Computed values

Within r2SCAN ΔSCF on r2SCAN+rVV10 geometries, a surface Zr atom (bonded to 6 O, and to O of the adsorbate; 1.3 Å below the adsorbate-free surface's top heavy atom) beside reacted SOCl2 (split into OS (on O and Zr), HCl (with H from the slab, on Zr) and Cl (on Zr)) on monoclinic ZrO2(-111) hydroxylated to 4.5 bridged OH groups/nm² (areal coverage of 0.75 per square nanometer) (remark: its lab check passed, but had no case like this; its calibration, in a metal, may not carry over; other products may be lower; less sure for a transition metal in a compound) is found to have an E_B(Zr 3d5/2) (adsorbate-free surface E_vac = 0, calibrated to one experimental line) of 186.45 eV.